Computed values

crystal, system, theory, remark, result
clean molybdenum (110) surface, "reaction Mo(CO)6 → Mo(CO)5* + CO* (dissociative adsorption), surface supercell of 1.12 nm²", r2SCAN+rVV10, the saddle covers only a later part of the step, Bader atomic charge Q(C) of the reacting atom in the transition-state structure -0.11 e
W(110) (clean surface), "reaction Hf(NMe2)4 → C8H23HfN4* + H* (by C-H scission; Hf(NMe2)4 = tetrakis(dimethylamido)hafnium) at a full inhibitor layer of 1,2-ethanedithiol (bound by ethanedithiol → C2H4* + 2 S* + H2; 2.0 per nm²), less one molecule per cell,, supercell area of 1.48 nm²", r2SCAN+rVV10, -, "Bader atomic charge of the C atom taking part in the reaction, at the transition state 0.56 e; Bader atomic charge of the H atom taking part in the reaction, at the transition state -0.28 e"